Task: estimate the r2SCAN result for PdSnTeSe3 (space group P21) (-1% uniaxial strain along [010]).
Answer: maximum first-shell bond length around palladium 2.801 angstrom and mean lateral strain ε_lat 0.302 %